{"formula": "ordered Bi2S1.5Se1.5", "sg": "Pmc21, no. 26", "xc": "HSEsol", "calculated energy gap [eV]": 1.5}
{"formula": "PdNiGe", "sg": "P31m", "case": "Sn substituting for Ge (next to 6 Ni and 3 Pd), 1 in 9", "xc": "r2SCAN", "density of states within about 0.4 eV of the Fermi energy [states/eV per atom]": 0.319}
{"formula": "SrRh2Sn2", "sg": "I4/mmm", "xc": "PBEsol+DMFT", "largest persistent d-electron local moment in the paramagnet [μ_B]": 0.030, "instantaneous d-shell moment (maximum over sites) [μ_B]": 1.139, "QP mass enhancement": 1.068}
{"formula": "Al4Mg2Sr3 (010) surface", "sg": "C2/m, no. 12", "case": "7.2-Å-thick slab", "xc": "vdW-DF3-opt1", "remark": "doubtful: it includes the strain energy of another functional's geometry", "surface energy γ [J/m²]": 0.8}
{"formula": "NiNb3Se6", "sg": "P6322, no. 182", "case": "cobalt substitutional on nickel, substitution level 1/4", "xc": "r2SCAN", "remark": "not the ground state", "density of states within about 0.4 eV of the Fermi energy [states/eV per atom]": 0.456, "spin polarisation near the Fermi level [%]": 10.07, "total spin moment per cell [μ_B]": 7.281, "maximum atom-resolved spin moment [μ_B]": 2.135}
{"formula": "PbHg3Te4", "sg": "Pm-3m, no. 221", "xc": "HSE06", "calculated energy gap [eV]": 0.0}
{"formula": "ordered NbW0.8Mo0.2", "sg": "P4/mmm, no. 123", "xc": "vdW-DF2", "remark": "doubtful: it includes the strain energy of another functional's geometry", "E_f [eV/atom]": 0.0}
{"formula": "NiRuCaSi2", "sg": "I-4m2, no. 119", "xc": "PBEsol", "stiffness matrix element C33 [GPa]": 196.0, "stiffness matrix element C44 [GPa]": 81.53, "VRH Poisson's ratio": 0.242, "v_L (polycrystal) [km/s]": 6.554, "isotropic aggregate V_S [km/s]": 3.824, "θ_D^el [K]": 505.1}
{"formula": "Mn2Pd3Co4", "sg": "C2/m, no. 12", "xc": "HSE06", "calculated energy gap [eV]": 0.0}
{"formula": "Heusler TiCu2In", "sg": "Fm-3m", "xc": "MS0", "density of states within about 0.4 eV of the Fermi energy [states/eV per atom]": 0.432}
{"formula": "In5Te2SeS2", "sg": "C2/m", "case": "neutral S interstitial, 30-atom cell", "xc": "BEEF-vdW", "density of states within about 0.4 eV of the Fermi energy [states/eV per atom]": 0.345}
{"formula": "RbK5As2", "sg": "P3m1", "case": "(11-20) surface, 14.4 Å film", "xc": "mBEEF", "remark": "doubtful: it includes the strain energy of another functional's geometry", "surface energy γ [J/m²]": 0.3}
{"formula": "Al5NP3As", "sg": "Imm2, no. 44", "xc": "r2SCAN", "mean atomic volume [Å³ per atom]": 18}
{"formula": "CrW (110) surface", "sg": "Pm-3m, no. 221", "case": "6.4-Å-thick slab", "xc": "r2SCAN", "density of states within about 0.2 eV of the Fermi energy [states/eV per atom]": 0.986}
{"formula": "ordered Cs0.2Rb0.8Br (110) surface", "sg": "I4/mmm, no. 139", "case": "6.9-Å-thick slab", "xc": "vdW-DF-C09", "remark": "doubtful: it includes the strain energy of another functional's geometry", "surface energy γ [J/m²]": 0.2}
{"formula": "Mg2ZnO3", "sg": "Cmc21", "case": "(100) surface, 14.7 Å film", "xc": "r2SCAN", "valence band maximum below the vacuum level [eV]": 5.6}